First-principles data

Compound	System	Functional	Remark	Result
reaction Ru(acac)2(CO)2* → Ru(acac)(CO)2* + acac* on Ru(10-15) precovered with 5.9 Al per nm²	1.69 nm² cell, acac: acetylacetonate	harmonic transition-state theory on r²SCAN+rVV10//rev-vdW-DF2	the same calculation in rev-vdW-DF2 missed its lab check on clean surfaces' barriers; the barrier may be too high, as the path starts above the reactants' lowest state; an earlier saddle may be higher; may be too fast, as any rise to the separated fragments isn't counted	log10 of the forward rate constant in s⁻¹ (200 °C) 6.1; log10 of the forward rate constant in s⁻¹ (300 °C) 7.2; log10 of the forward rate constant in s⁻¹ (400 °C) 8.0; log10 of the reaction probability per collision from the gas (300 °C) 0.0
the reaction CH2C(O)CHC(CH2)O* + O* → CH2C(O)CHC(CH)O* + OH* on Ir(100)	-	harmonic transition-state theory on RPBE//rev-vdW-DF2	-	log10 of the forward rate constant in s⁻¹ (200 °C, per site at unit coverages) 1.4; log10 of the forward rate constant in s⁻¹ (300 °C, per site at unit coverages) 3.4; log10 of the forward rate constant in s⁻¹ (400 °C, per site at unit coverages) 4.9; log10 of the backward rate constant in s⁻¹ (300 °C, per site at unit coverages) 2.0
the reaction MoOCl3* + Al* → MoOCl2* + AlCl* on Mo(110) precovered with 14.3 Al per nm²	1.12 nm² cell	harmonic transition-state theory on RPBE//rev-vdW-DF2	it may split as it lands; may be too fast, as any rise to the separated fragments isn't counted	log10 of the forward rate constant in s⁻¹ (200 °C, per site at unit coverages) 4.8; log10 of the forward rate constant in s⁻¹ (300 °C, per site at unit coverages) 6.3; log10 of the forward rate constant in s⁻¹ (400 °C, per site at unit coverages) 7.4
loss of a C atom from CCCHCHCC* to the Rh(100) surface, leaving CCHCHCC* + C*	-	harmonic transition-state theory on RPBE//rev-vdW-DF2	-	log10 of the forward rate constant in s⁻¹ (200 °C) 1.1; log10 of the forward rate constant in s⁻¹ (300 °C) 3.3; log10 of the forward rate constant in s⁻¹ (400 °C) 4.9; log10 of the backward rate constant in s⁻¹ (300 °C, per site at unit coverages) -0.1
reaction Ni(acac)2* → Ni(acac)* + acac* on Al/Ni-terminated NiAl(110) precovered with 1.8 CH3CH(CH2)CH3 per nm²	1.64 nm² cell, acac: acetylacetonate	harmonic transition-state theory on r²SCAN+rVV10//rev-vdW-DF2	the same calculation in rev-vdW-DF2 missed its lab check on clean surfaces' barriers; the barrier may be far too high, as the top wasn't joined to the reactant; no saddle, as the path falls straight to the products; may be too fast, as any rise to the separated fragments isn't counted	log10 of the forward rate constant in s⁻¹ (200 °C) 5.1; log10 of the forward rate constant in s⁻¹ (300 °C) 6.4; log10 of the forward rate constant in s⁻¹ (400 °C) 7.3; log10 of the reaction probability per collision from the gas (300 °C, if the layer doesn't block it) 0.0
bond-breaking step that turns adsorbed SiH3N(CH3)2 into adsorbed SiH2N(CH3)2 plus hydrogen adatom on Co/Si-terminated CoSi2(110)	-	harmonic transition-state theory on rev-vdW-DF2	this method missed its lab check on barriers; an adsorbed state has a lower form, perhaps behind a barrier; it probably has a faster way to split; DFT didn't follow the whole path	log10 of the forward rate constant in s⁻¹ (200 °C) 11.1; log10 of the forward rate constant in s⁻¹ (300 °C) 11.3; log10 of the forward rate constant in s⁻¹ (400 °C) 11.4
decomposition of MoF6* into MoF5* and F* over the Mo/Si-terminated (110) facet of MoSi2 in its tetragonal phase	-	harmonic transition-state theory on RPBE//rev-vdW-DF2	DFT didn't follow the whole path	log10 of the forward rate constant in s⁻¹ (200 °C) 8.2; log10 of the forward rate constant in s⁻¹ (300 °C) 9.0; log10 of the forward rate constant in s⁻¹ (400 °C) 9.6; log10 of the backward rate constant in s⁻¹ (300 °C, per site at unit coverages) -1.7; log10 of the reaction probability per collision from the gas (300 °C) 0.0
reaction Ni(iPr-amd)2* → Ni(iPr-amd)* + iPr-amd* on Ni/Si-terminated NiSi(111) precovered with 3.9 Cl per nm²	1.54 nm² cell, iPr-amd: N,N'-diisopropylacetamidinate	harmonic transition-state theory on rev-vdW-DF2	this method missed its lab check on clean surfaces' barriers; the surface itself rearranges; the layer rearranges into a higher form than its reference, and a lower one may exist; an adsorbed state may be short-lived; the saddle has no imaginary mode on a rigid slab; the search may have missed a lower arrangement of the layer; may be too fast, as any rise to the separated fragments isn't counted	log10 of the forward rate constant in s⁻¹ (200 °C) 6.7; log10 of the forward rate constant in s⁻¹ (300 °C) 7.4; log10 of the forward rate constant in s⁻¹ (400 °C) 7.9
the reaction AlCl3* → AlCl2* + Cl* on Al-terminated θ-CuAl2(001) precovered with 6.8 I per nm²	1.46 nm² cell	harmonic transition-state theory on r²SCAN+rVV10//rev-vdW-DF2	the same calculation in rev-vdW-DF2 missed its lab check on clean surfaces' barriers; the surface itself rearranges; the saddle has no imaginary mode on a rigid slab; the layer rearranges into a higher form than its reference, and a lower one may exist; may be too fast, as any rise to the separated fragments isn't counted	log10 of the forward rate constant in s⁻¹ (200 °C) -0.9; log10 of the forward rate constant in s⁻¹ (300 °C) 1.3; log10 of the forward rate constant in s⁻¹ (400 °C) 2.8
reaction Ru(C6H6)(chd)* → Ru(chd)* + C6H6* on Al-terminated RuAl(100) precovered with 1.9 CH3CH(CH2)CH3 per nm²	1.61 nm² cell, chd: 1,3-cyclohexadiene	harmonic transition-state theory on optB88-vdW//rev-vdW-DF2	the same calculation in rev-vdW-DF2 missed its lab check on clean surfaces' barriers; only an estimate, as no saddle converged; may be too fast, as any rise to the separated fragments isn't counted	log10 of the forward rate constant in s⁻¹ (200 °C) 0.6; log10 of the forward rate constant in s⁻¹ (300 °C) 2.9; log10 of the forward rate constant in s⁻¹ (400 °C) 4.6; log10 of the reaction probability per collision from the gas (300 °C, if the layer doesn't block it) -6.7
the reaction cyclo[CH(SiCl)CHCHCHCH]* → (Cp)* + SiCl* on Si-terminated HfSi(210) (axes b < c < a)	-	harmonic transition-state theory on RPBE//rev-vdW-DF2	the saddle has no imaginary mode on a rigid slab	log10 of the forward rate constant in s⁻¹ (200 °C) 4.8; log10 of the forward rate constant in s⁻¹ (300 °C) 6.1; log10 of the forward rate constant in s⁻¹ (400 °C) 7.0; log10 of the backward rate constant in s⁻¹ (300 °C, per site at unit coverages) 4.3
SiHCl3* dissociation to SiCl3* + H* on the Co/Si termination of CoSi(100), Cp-precovered at 1.9 nm⁻²	A = 1.56 nm²	harmonic transition-state theory on r²SCAN+rVV10//rev-vdW-DF2	the same calculation in rev-vdW-DF2 missed its lab check on clean surfaces' barriers; the slab's lower magnetic state isn't used; may be too fast, as any rise to the separated fragments isn't counted	log10 of the forward rate constant in s⁻¹ (200 °C) 7.7; log10 of the forward rate constant in s⁻¹ (300 °C) 8.6; log10 of the forward rate constant in s⁻¹ (400 °C) 9.2
reaction Al(C2H5)(hfac)* → Al(C2H5)* + hfac* on Al/Cu-terminated η2-CuAl(001) (axes b < c < a)	hfac: hexafluoroacetylacetonate	harmonic transition-state theory on r²SCAN+rVV10//rev-vdW-DF2	the same calculation in rev-vdW-DF2 missed its lab check on barriers; only an estimate, as no saddle converged; further bonds break past the saddle	log10 of the forward rate constant in s⁻¹ (200 °C) -7.5; log10 of the forward rate constant in s⁻¹ (300 °C) -3.8; log10 of the forward rate constant in s⁻¹ (400 °C) -1.1; log10 of the backward rate constant in s⁻¹ (300 °C, per site at unit coverages) 8.7
dissociation of adsorbed HF into adsorbed F and H on the Al-terminated (110) surface of D0₂₃-type ZrAl3	-	harmonic transition-state theory on RPBE//rev-vdW-DF2	-	log10 of the forward rate constant in s⁻¹ (200 °C) 11.5; log10 of the forward rate constant in s⁻¹ (300 °C) 11.6; log10 of the forward rate constant in s⁻¹ (400 °C) 11.7; log10 of the backward rate constant in s⁻¹ (300 °C, per site at unit coverages) -2.9; log10 of the reaction probability per collision from the gas (300 °C) -2.1
reaction Ti(N(CH3)2)2Cl2* → Ti(CH3NCH2)(N(CH3)2)Cl2* + H* on Al-terminated Al3Ti(110) precovered with 2.9 N(CH3)2 per nm²	A = 1.4 nm²	harmonic transition-state theory on optB88-vdW//rev-vdW-DF2	the same calculation in rev-vdW-DF2 missed its lab check on clean surfaces' barriers; the layer rearranges into a higher form than its reference, and a lower one may exist; the program warned about an electronic state; may be too fast, as any rise to the separated fragments isn't counted	log10 of the forward rate constant in s⁻¹ (200 °C) 0.6; log10 of the forward rate constant in s⁻¹ (300 °C) 2.8; log10 of the forward rate constant in s⁻¹ (400 °C) 4.3